Q: What does DFT-PBE give for the neutral Se self-interstitial in GaCuSSe (#24) (32-atom supercell, referenced to the pure elements) (remark: doubtful: it includes the strain energy of another functional's geometry)?
A: The formation energy is 2.96 eV.

Q: What does PBE0@PBE give for a Mo atom occupying a Ta lattice site in TaAlO4 (#13) (1 in every 4 substituted)?
A: The calculated gap between filled and empty levels is 2.558 eV, the net spin moment of the cell is 1 μB and the largest spin moment on one atom is 0.771 μB.

Task: estimate the PBE+D3(BJ) result for the (1 0 0) surface plane of AgKTe (#129) (film thickness 11.8 Å) (remark: doubtful: it includes the strain energy of another functional's geometry).
Answer: surface energy 0.49 J/m²

Q: What does DFT-PBE give for the (110) surface of Heusler TiCo2Sn (Fm-3m) (6.5 Å film)?
A: The mean distance to the nearest neighbour is 2.521 Å, the distance between the film's outermost nuclei is 4.774 Å and the shortest distance between two atoms is 2.452 Å.

Q: What does GFN1-xTB (tight binding) give for P substituting for S (next to 1 Mo and 2 Ti) in TiMo2TaS8 (Pmm2) (1 in 32)?
A: The density of states within about 0.4 eV of the Fermi level is 0.702 states/eV per atom.

Q: What does DFT-PBE give for a (001) film of MoNi (about 11 Å thick ({001} on the underlying tetragonal axes), with Mn for the outermost Mo)?
A: The density of states within about 0.2 eV of the Fermi level is 1.171 states/eV per atom, the spin polarisation near the Fermi level is -12.43 % and the largest spin moment on one atom is 3.834 μB.

Task: estimate the SevenNet-0 (machine-learned potential) result for TiCoCuAl (P4mm).
Answer: formation energy -0.45 eV per atom

Task: estimate the DFT-PBE result for Al3AsSb2 (#115).
Answer: lattice constant a 4.293 Å and lattice constant c 18.17 Å

Task: estimate the vdW-DF-cx result for a Pb atom occupying an Al lattice site (site 2 of 4) in ordered Ga0.2Al0.8P0.2Sb0.8 (#160) (1 in every 16 substituted) (remark: doubtful: it includes the strain energy of another functional's geometry).
Answer: substitution energy 1.08 eV

Q: What does DFT-PBEsol give for CSi3 (#115)?
A: The lattice constant a is 3.413 Å and the lattice constant c is 4.997 Å.

Task: estimate the DFT-r2SCAN result for Ge3BrI5 (#156) (remark: doubtful: it includes the strain energy of another functional's geometry).
Answer: formation energy -0.50 eV per atom

Task: estimate the DFT-PBEsol result for the (0 0 1) surface plane of rock-salt ZnO (#225) (film thickness 6.4 Å).
Answer: mean distance to the nearest neighbour 2.117 Å, distance between the film's outermost nuclei 4.295 Å and shortest distance between two atoms 2.101 Å

Task: estimate the DFT-r2SCAN result for Sb substituting for V in MnB2VO6 (R-3) (1 in 4).
Answer: net spin moment of the cell 24 μB and largest spin moment on one atom 4.180 μB

Q: What does DFT-PBEsol give for a neutral Ga-on-In antisite in InGaN2 (R3m) (28-atom cell)?
A: The mean outward shift of the defect site's first shell of neighbours is -0.158 Å and the largest shift of a host atom is 0.172 Å.

Q: What does DFT-PBE give for fluorite CdF2 (Fm-3m)?
A: The lattice constant a is 5.482 Å, the density is 6.066 g/cm³, the mean distance to the nearest neighbour is 2.374 Å and the shortest distance between two atoms is 2.374 Å.
In experiments on CdF2 (Fm-3m), a = 5.388 Å (cubic) and the density is 6.39 g/cm³.

Task: estimate the PBE+D3 result for a neutral P vacancy (next to 4 Ga) in Ga5AlP2As4 (R3) (24-atom cell, from the pure elements) (remark: doubtful: it includes the strain energy of another functional's geometry).
Answer: formation energy 3.23 eV